DFT results

InNiCoHf (F-43m)
functional: r2SCAN
E_form: -0.38 eV per atom

CaSn2GeTe4 (P2/m)
functional: r²SCAN+rVV10
E_form: -0.58 eV per atom

Ni3Co (Pmmn)
functional: r2SCAN
E_form: 0.02 eV per atom

MgRh3Al2 (P-3m1)
functional: r2SCAN
E_form: -1.01 eV per atom

C18H12F2O6 (P2_1/c)
functional: r²SCAN+rVV10
E_form: -0.34 eV per atom

Al2Ru3Zr (P4/mmm)
functional: r2SCAN
E_form: -0.69 eV per atom

BiY2Na3Se6 (C2/m)
functional: r²SCAN+rVV10
E_form: -1.61 eV per atom

KAlC2O6 (R-3)
functional: r2SCAN
E_form: -2.09 eV per atom

KFe4HC13O13 (Cc)
functional: r²SCAN+rVV10
E_form: -0.72 eV per atom

ordered Sr0.5Ca0.5Sn (Pmc2_1)
functional: r2SCAN
E_form: -0.74 eV per atom

C23H22BrN3O3 (P1)
functional: r²SCAN+rVV10
E_form: -0.12 eV per atom

LiCuMgF6 (P42nm)
functional: r2SCAN
E_form: -2.75 eV per atom

Hf2Sc3YN6 (C2/m)
functional: r2SCAN
E_form: -2.08 eV per atom

CuNbMg14 (P-6m2)
functional: r2SCAN
E_form: 0.09 eV per atom

AgInS2 (R-3m)
functional: r2SCAN
E_form: -0.53 eV per atom

RuMo2S4 (P-1)
functional: r2SCAN
E_form: -0.83 eV per atom